DFT results

rhombohedral manganese(II) bromide (No. 166) was studied in r2SCAN+U+rVV10, where its enthalpy of formation equals -1.26 eV per atom. Experimentally, MnBr2 (P-3m1) has a formation enthalpy of -385.8 kJ/mol, or -1.333 eV/atom.